Computed values

compound & symmetry & theory & remark & result \\
\hline
SmPr2K3O6 & C2/m, No. 12 & HSE06 & 4f levels left out & calculated least direct gap 5.19 eV \\
RbInUBr6 & P-31c & r2SCAN+U & - & energy above hull 65 meV/atom; density 3.99 g/cm³ \\
AuYOSe & P2_1, No. 4 & r²SCAN & - & energy above hull 86 meV/atom; cohesive energy 5.31 eV/atom; density 7.05 g/cm³; formation energy with spin-orbit coupling -2.074 eV/atom \\
CdAs2 & I4122 & r2SCAN+rVV10 & - & distance to the next valence band 0.41 eV \\
Ir3Sm2Ge5 & Ibam, No. 72 & r²SCAN & - & states at the Fermi level per eV per atom of its element (Sm 5d) 0.43; states at the Fermi level per eV per atom of its element (Ir 5d) 0.35; states at the Fermi level per eV per atom of its element (Ge 4s) 0.031; states at the Fermi level per eV per atom of its element (Ge 4p) 0.23 \\
Bi2AgSbS6 & R3, No. 146 & r2SCAN+rVV10 & - & calculated least direct gap slope with log volume -1.60 eV; hydrostatic bulk modulus 40.1 GPa \\
SmNdK2S4 & P2/m, No. 10 & r2SCAN+rVV10 & - & electron density of states mass 1.1 m_e; effective density of conduction states at 300 K 2.9e+19 per cm³; distance to the next conduction band 0.02 eV; hole mass 0.91 m_e; hole density of states mass 1.7 m_e; effective density of valence states at 300 K 5.6e+19 per cm³ \\
Na2CsSb & Pmmn, No. 59 & r2SCAN+rVV10 & - & energy of formation -0.56 eV per atom \\
AgIr2Mg3 & P4/mmm, No. 123 & r²SCAN & - & energy of formation -0.31 eV per atom \\
Rh4CaB & P6/mmm, No. 191 & r²SCAN & - & density 8.47 g/cm³ \\
Tb2LaCs3Te6 & C2/m, No. 12 & r2SCAN+rVV10 & - & distance to the next valence band 0.00 eV \\
Ni2Ca3Ge4 & C2/m, No. 12 & r²SCAN & - & elastic constant (C44) 41.7 GPa; elastic constant (C55) 34.3 GPa; elastic constant (C66) 50.5 GPa; elastic constant (C15) 8.8 GPa; elastic constant (C25) -2.1 GPa; elastic constant (C35) -1.3 GPa \\